- Mg4In3Sn [P4/mmm, tetragonal]: PET-OMat-S (machine-learned potential) shear modulus (Hill average) 9.97 GPa, Young's modulus (Hill average) 27.71 GPa, elastic constant C11 60.12 GPa, elastic constant C12 31.19 GPa, elastic constant C13 32.73 GPa, elastic constant C33 66.06 GPa
- Ti4CrMoPt2 [P4/mmm, tetragonal], lattice parameters set to Ti4CrMoCo2 values: PET-OMat-S (machine-learned potential) shear modulus (Hill average) 73.04 GPa, Young's modulus (Hill average) 199.8 GPa, elastic constant C11 374.7 GPa, elastic constant C12 195.6 GPa, elastic constant C13 189.0 GPa, elastic constant C33 375.0 GPa
- Cs2HfF4Cl2 [C2/m, monoclinic]: DFT (LDA) (remark: doubtful: it relaxed to a cell whose proportions differ from the given one's by over 8%) shear modulus (Hill average) 6.65 GPa, Young's modulus (Hill average) 18.05 GPa, Poisson's ratio (Hill average) 0.356, longitudinal speed of sound in a polycrystal 2.436 km/s, transverse speed of sound in a polycrystal 1.151 km/s, elastic Debye temperature 138.2 K
- BaPbBr [R-3m, rhombohedral]: SevenNet-0+D3(BJ) (machine-learned potential) shear modulus (Hill average) 4.44 GPa, Young's modulus (Hill average) 12.62 GPa, elastic constant C11 33.27 GPa, elastic constant C12 27.28 GPa, elastic constant C13 22.58 GPa, elastic constant C33 30.59 GPa
- SrB2PbO6 [R-3, rhombohedral]: MACE-MPA-0 (machine-learned potential) shear modulus (Hill average) 39.67 GPa, Young's modulus (Hill average) 104.0 GPa, elastic constant C11 182.8 GPa, elastic constant C12 71.43 GPa, elastic constant C13 59.25 GPa, elastic constant C33 109.5 GPa
- Be4FeGe [F-43m, cubic], lattice parameters set to Be4FeSi values: PET-OMat-S (machine-learned potential) shear modulus (Hill average) 153.0 GPa, Young's modulus (Hill average) 363.7 GPa, elastic constant C11 427.4 GPa, elastic constant C12 78.09 GPa, elastic constant C44 140.1 GPa, Poisson's ratio (Hill average) 0.188
- Ti2Nb2IrCu [P4/mmm, tetragonal]: PET-MAD-S 1.6 (machine-learned potential) (remark: doubtful: the cell is unstable against strain in DFT) shear modulus (Hill average) 49.36 GPa, Young's modulus (Hill average) 133.9 GPa, elastic constant C11 207.8 GPa, elastic constant C12 171.1 GPa, elastic constant C13 131.5 GPa, elastic constant C33 159.8 GPa
- MnFe4Co15 [P4/mmm, tetragonal]: PET-OMat-S (machine-learned potential) shear modulus (Hill average) 77.95 GPa, Young's modulus (Hill average) 198.0 GPa, elastic constant C11 195.1 GPa, elastic constant C12 116.1 GPa, elastic constant C13 116.9 GPa, elastic constant C33 200.7 GPa